Relaxed structures from a DFT study of a free-standing (110) film of 8 cation layers cut from monoclinic (P21/c) Hf0.5Zr0.5O2; Hf and Zr in alternate planes, with 1 × (O added as a peroxide) on each face per 38 Å² cell

They can include metastable forms, forms that only their symmetry keeps from distorting, and reference structures, such as a clean host or a free molecule. Many lattices were held, and may come from another functional. Learned potentials proposed many of the starting structures, and made any amorphous part.

A film (8 Hf, 34 O and 8 Zr atoms), relaxed in r2SCAN+rVV10:
50
Lattice="5.2694 0 0 -0.8172 7.2492 0 0 0 27.7" pbc="T T F"
O 2.833 2.811 6.976
O 2.863 1.354 7.16
O 0.139 2.149 7.51
O -0.039 6.017 7.518
Zr 4.442 4.046 7.749
Hf 4.663 0.291 7.907
O 2.784 5.73 7.877
Zr 1.862 2.269 8.929
O 0.849 4.055 8.954
Hf 1.271 6.02 9.194
O 3.571 3.469 9.395
O 0.757 0.463 9.461
O 3.39 0.516 9.53
O 2.361 5.568 10.948
O -0.297 5.502 10.96
O 1.942 2.624 11.06
Zr 4.598 0.023 11.239
Hf 3.671 3.841 11.415
O 4.596 2.043 11.663
O 1.08 0.307 12.407
Zr 1.103 5.722 12.69
Hf 1.059 2.307 12.854
O 2.892 6.919 13.024
O -0.172 4.056 13.106
O 2.463 3.99 13.154
O 2.332 1.833 14.539
O 4.967 1.768 14.587
O 1.111 6.166 14.708
Zr 3.733 3.545 14.851
Hf 3.684 0.122 15.023
O 3.739 5.555 15.306
O 0.231 3.822 16.034
Zr 1.115 2.004 16.288
Hf 0.198 5.826 16.477
O 2.435 0.258 16.748
O 5.092 0.322 16.741
O 2.885 3.218 16.662
O 1.401 5.322 18.176
O 1.258 2.39 18.316
O 4.043 5.347 18.252
Zr 2.714 7.075 18.516
O 3.989 1.8 18.736
Hf 2.954 3.555 18.772
O 2.006 0.146 19.83
Zr 0.136 5.533 19.828
Hf 0.382 1.792 19.944
O 4.683 3.659 20.213
O 4.031 7.096 20.205
O 1.969 4.438 20.518
O 2.004 2.977 20.724

A film (8 Hf, 34 O and 8 Zr atoms), relaxed in r2SCAN+rVV10:
50
Lattice="5.2694 0 0 -0.8172 7.2492 0 0 0 27.8" pbc="T T F"
O 2.839 2.809 6.986
O 2.87 1.351 7.168
O 0.146 2.146 7.518
O -0.03 6.01 7.523
Zr 4.45 4.042 7.758
Hf 4.673 0.287 7.911
O 2.791 5.727 7.877
Zr 1.872 2.265 8.939
O 0.855 4.05 8.968
Hf 1.283 6.014 9.198
O 3.574 3.472 9.405
O 0.769 0.457 9.467
O 3.402 0.511 9.534
O -0.291 5.501 10.973
O 2.367 5.565 10.956
O 1.959 2.611 11.075
Zr 4.606 0.021 11.245
Hf 3.683 3.836 11.428
O 4.615 2.044 11.663
O 1.071 0.299 12.437
Zr 1.111 5.72 12.697
Hf 1.07 2.306 12.867
O 2.881 6.938 13.02
O -0.158 4.051 13.119
O 2.477 3.992 13.163
O 2.338 1.835 14.549
O 4.972 1.782 14.614
O 1.148 6.134 14.724
Zr 3.737 3.557 14.873
Hf 3.689 0.124 15.019
O 3.791 5.579 15.29
O 0.201 3.82 16.103
Zr 1.123 2.011 16.313
Hf 0.23 5.832 16.498
O 2.459 0.269 16.748
O 2.81 3.279 16.652
O 5.1 0.321 16.757
O 4.112 5.334 18.222
O 1.486 5.404 18.231
O 1.241 2.274 18.362
Zr 2.889 7.136 18.473
O 3.925 1.883 18.756
Hf 2.84 3.621 18.776
Zr 0.167 5.457 19.853
O 4.262 7.225 20.035
Hf 0.28 2.097 20.056
O 1.491 7.179 20.095
O 4.273 3.816 20.32
O 1.503 3.881 20.338
O 2.023 1.159 20.814

A film (8 Hf, 34 O and 8 Zr atoms), relaxed in r2SCAN+rVV10:
50
Lattice="5.2694 0 0 -0.8172 7.2492 0 0 0 27.8" pbc="T T F"
O 2.78 4.727 6.995
O 3.315 1.949 7.457
O 0.535 2.016 7.472
Zr 4.54 3.772 7.719
O 2.503 5.943 7.74
O -0.255 5.922 7.759
Hf 4.646 0.391 7.972
Zr 1.972 2.241 9.006
O 0.901 3.999 9.023
Hf 1.094 5.981 9.336
O 3.597 3.582 9.44
O 3.314 0.426 9.56
O 0.689 0.509 9.577
O -0.296 5.522 11.023
O 2.344 5.567 11.041
O 2.018 2.581 11.16
Zr 4.569 0.033 11.306
Hf 3.674 3.847 11.475
O 4.628 2.056 11.693
O 1.045 0.298 12.504
Zr 1.108 5.732 12.784
Hf 1.067 2.307 12.921
O 2.871 6.955 13.1
O 2.469 3.999 13.234
O -0.167 4.059 13.164
O 2.331 1.841 14.619
O 4.967 1.785 14.663
O 1.131 6.162 14.8
Zr 3.735 3.557 14.926
Hf 3.69 0.136 15.107
O 3.758 5.573 15.368
O 0.227 3.832 16.12
Zr 1.117 2.019 16.365
Hf 0.202 5.838 16.56
O 2.883 3.239 16.738
O 2.441 0.272 16.831
O 5.098 0.334 16.82
O 1.403 5.335 18.26
O 4.045 5.362 18.334
O 1.265 2.398 18.397
Zr 2.716 7.09 18.6
O 3.994 1.815 18.814
Hf 2.956 3.569 18.851
O 2.012 0.158 19.917
Zr 0.139 5.547 19.911
Hf 0.386 1.806 20.025
O 4.687 3.672 20.294
O 4.036 7.112 20.287
O 1.975 4.451 20.601
O 2.009 2.99 20.805

A film (8 Hf, 34 O and 8 Zr atoms), relaxed in r2SCAN+rVV10:
50
Lattice="5.2694 0 0 -0.8172 7.2492 0 0 0 28.4" pbc="T T F"
O 2.847 2.814 7.007
O 2.878 1.358 7.194
O 0.154 2.152 7.541
O -0.023 6.017 7.547
Zr 4.458 4.048 7.779
Hf 4.68 0.293 7.935
O 2.799 5.733 7.902
Zr 1.878 2.271 8.962
O 0.863 4.057 8.987
Hf 1.289 6.021 9.222
O 3.584 3.475 9.425
O 0.775 0.463 9.49
O 3.409 0.516 9.559
O -0.282 5.505 10.993
O 2.376 5.57 10.98
O 1.962 2.621 11.095
Zr 4.615 0.025 11.268
Hf 3.688 3.84 11.446
O 4.619 2.048 11.689
O 1.092 0.307 12.444
Zr 1.121 5.726 12.722
Hf 1.074 2.307 12.894
O -0.153 4.061 13.141
O 2.905 6.929 13.051
O 2.481 3.987 13.186
O 2.34 1.831 14.589
O 4.977 1.788 14.611
O 1.138 6.16 14.741
Zr 3.749 3.547 14.876
Hf 3.698 0.13 15.049
O 3.768 5.565 15.328
O 0.209 3.815 16.123
Zr 1.128 2.012 16.36
Hf 0.21 5.838 16.511
O 5.11 0.351 16.737
O 2.861 3.247 16.678
O 2.465 0.246 16.806
O 1.497 5.28 18.141
O 4.153 5.454 18.3
O 1.305 2.233 18.417
Zr 2.817 7.12 18.528
Hf 2.883 3.653 18.742
O 3.919 1.89 18.844
Zr 0.382 5.466 19.882
O 5.26 0.003 20.089
Hf 0.218 2.253 20.101
O 1.764 6.869 20.152
O 4.299 3.882 20.318
O 1.578 3.815 20.374
O 0.008 0.702 21.393
